First-principles data

h-BN, Si_B–C_N complex, at the measured lattice, charge +1, spin 1/2, about Cs symmetry, nucleus: B with 2 N at 1.43 to 1.44 Å and 1 C at 1.51 Å, 1.51 Å from the atom with the most spin, mean of 2 alike by r²SCAN on HSE06 geometries → nuclear quadrupole coupling constant of ¹¹B 4.09 MHz, net spin within the atom's Voronoi cell 0.019 electrons